First-principles data

Co2AgCu in P2/m, No. 10, under biaxial strain of +2.25% in the (001) plane, other dimensions fixed | PBEsol | density of electronic states g(E) within roughly 0.2 eV on either side of the Fermi level: 1.093 states/eV per atom | Fermi velocity averaged over the Fermi surface: 2.848 10⁵ m/s | DOS spin polarization near E_F: -71.61 % | maximum spin magnetic moment on a single atom: 1.722 μB | E(ε) − E(0): 15.78 meV per atom | mean in-plane stress σ_∥ (positive = tensile): 8.733 GPa
27R-SiC in R3m, +3% uniaxial strain along [0001] | MEAM (force field) | E(ε) − E(0): 14.43 meV per atom | uniaxial stress σ (positive in tension): 14.20 GPa